Calculated properties

OH-terminated α-cristobalite SiO2(101) with 4.9 single Si-OH groups per nm², band of the O-H stretch of weakly hydrogen-bonded OH bonded to Si (3 modes per cell) at the reacting site before the step La-O-H* + HfCl4 → La-O-HfCl3* + HCl (earlier: LaCp3 binds at O-H and loses Cp as CpH, then H2O replaces the grafted group's Cp with OH, releasing CpH (twice)), cell area 1.6 nm²
functional: rev-vdW-DF2
remark: not checked against measurements; other bonds also changed, which the equation doesn't show
absolute IR intensity A per cell (E-field perpendicular to the surface): 30 km/mol